Compound & System & Theory & Remark & Result \\
\hline
sapphire (Al2O3) & C–vacancy complex (C(Al)–V(O)), total magnetization (μB): 0 for q = +3, 1 for q = +2, metastable minimum for q = +3 & HSE & one charge is never the lowest (negative U); such values missed their lab check & Franck–Condon relaxation energy in charge state +3 after a vertical transition from charge state +2 2.34 eV; electron–phonon coupling strength (Huang–Rhys factor) in charge state +3, from the geometry of charge state +2 31; effective phonon energy at charge +3, +3/+2 configuration coordinate 71 meV; Franck–Condon relaxation energy in charge state +2 after a vertical transition from charge state +3 2.23 eV; electron–phonon coupling strength (Huang–Rhys factor) in charge state +2, from the geometry of charge state +3 27; effective phonon energy at charge +2, +3/+2 configuration coordinate 78 meV \\
reaction N2H4* → 2 NH2* on Ru(0001) precovered with 1.9 (MeCp) per nm² & 1.59 nm² of surface per periodic cell & harmonic transition-state theory on RPBE//rev-vdW-DF2 & - & log10 of the forward rate constant in s⁻¹ at 200 °C 8.3; log10 of the forward rate constant in s⁻¹ at 300 °C 9.0; log10 of the forward rate constant in s⁻¹ at 400 °C 9.5; log10 of the reverse rate coefficient in s⁻¹ per surface site at 300 °C, for unit coverages of the reacting species -4.9 \\
(001) surface of anatase TiO2, initially clean, following adsorption of 5.5 HCl nm⁻² & simulation cell with a 1.28 nm² cross-section parallel to the surface & r2SCAN+rVV10 & a rebuilt layer, which a real surface needn't reach; the starting surface has a lower form & average Bader charge, before surface modification, on surface Ti atoms that receive 1 added Cl 2.29 e; ⟨q_Bader⟩ after modification, surface Ti coordinated by 1 added Cl 2.30 e; average initial length of the Ti–O back bonds left unbroken by the modification, for surface Ti atoms that bond to 1 added Cl 1.929 Å; post-modification average Ti–O back-bond distance (unbroken bonds) at surface Ti sites with 1 added Cl 1.919 Å \\
hydroxylated monoclinic HfO2(001) surface (7.6 bridging OH/nm²) & surface Hf atom (bonded to 6 O, and to F of the adsorbate; 1.1 Å below the adsorbate-free surface's top heavy atom) beside reacted ClF3 (split into ClF2 (on Hf and O) and F (on Hf)), surface concentration Γ = 0.95 nm⁻² & PBEsol ΔSCF on r2SCAN+rVV10 geometries & its lab check passed, but had no case like this; other products may be lower; less sure for a transition metal in a compound & Hf 4f7/2 BE shift from the substrate signal 0.63 eV \\